First-principles data

rhombohedral KNbO3 [R3m], +2.4% biaxial strain in the (11-20) plane
functional: DFT (PBEsol)
lowest Γ-point phonon frequency excluding acoustic modes (imaginary reported as negative): 154.1 cm^-1
directionally averaged lattice thermal conductivity κ_L at room temperature: 6.744 W/m·K
phonon thermal conductivity κ_ph in the plane normal to c at room temperature: 7.066 W/m·K
phonon thermal conductivity along the c-axis at room temperature: 6.101 W/m·K
orientation-averaged phonon thermal conductivity at room temperature for isotopically pure material: 6.775 W/m·K
measured: unstrained KNbO3 (orthorhombic, Amm2): thermal conductivity 4 W/(m K)

Ru5Ge [P-3m1]
functional: PET-OMat-S (machine-learned potential)
lowest Γ-point phonon frequency excluding acoustic modes (imaginary reported as negative): -138.2 cm^-1

Zn2In7 [P-31m]
functional: vdW-DF-C09
lowest Γ-point phonon frequency excluding acoustic modes (imaginary reported as negative): -37.00 cm^-1

Zr2TaSe6 [P-3m1]
functional: rVV10
lowest Γ-point phonon frequency excluding acoustic modes (imaginary reported as negative): 21.25 cm^-1

PtIrGeSi [Pmn21]
functional: DFT (PBEsol)
lowest Γ-point phonon frequency excluding acoustic modes (imaginary reported as negative): 66.30 cm^-1
electron-phonon mass enhancement parameter λ: 0.259
electron mean free path at room temperature: 11.35 nm

Zn4MgO5 [I-4]
functional: r²SCAN+D3(BJ)-ATM
lowest Γ-point phonon frequency excluding acoustic modes (imaginary reported as negative): 135.0 cm^-1
average electronic part of the relative permittivity: 3.942
direction-averaged n(0): 1.986

BeTe [F-43m], +2.25% shear strain between [110] and [001]
functional: GFN1-xTB (tight binding)
lowest Γ-point phonon frequency excluding acoustic modes (imaginary reported as negative): 624.9 cm^-1

IrTa3 [Pm-3n]
functional: DFT (LDA)
lowest Γ-point phonon frequency excluding acoustic modes (imaginary reported as negative): 94.29 cm^-1

AgYSrS2Se [Cmcm]
functional: PET-OMAD-S (machine-learned potential)
lowest Γ-point phonon frequency excluding acoustic modes (imaginary reported as negative): 35.57 cm^-1

Hg5S4Se [Imm2]
functional: Stillinger-Weber (force field)
lowest Γ-point phonon frequency excluding acoustic modes (imaginary reported as negative): 43.26 cm^-1

zinc orthovanadate [P-1]
functional: hybrid DFT (HSE06)
lowest Γ-point phonon frequency excluding acoustic modes (imaginary reported as negative): 73.44 cm^-1

NiLa2N2 [I4/mmm]
functional: DFT (LDA)
lowest Γ-point phonon frequency excluding acoustic modes (imaginary reported as negative): 113.1 cm^-1

chalcopyrite silver gallium telluride, -2.25% uniaxial strain along [110]
functional: DFT (PBEsol)
lowest Γ-point phonon frequency excluding acoustic modes (imaginary reported as negative): 30.63 cm^-1

Pd2YGe2 [I4/mmm], +1% uniaxial strain along [100]
functional: GAM
lowest Γ-point phonon frequency excluding acoustic modes (imaginary reported as negative): 100.3 cm^-1

InTi4MgN2 [P-6m2]
functional: PET-MAD-S 1.6 (machine-learned potential)
lowest Γ-point phonon frequency excluding acoustic modes (imaginary reported as negative): 76.65 cm^-1

zinc oxide, -3% biaxial strain in the (10-10) plane, other dimensions held
functional: DFT (LDA)
lowest Γ-point phonon frequency excluding acoustic modes (imaginary reported as negative): 70.44 cm^-1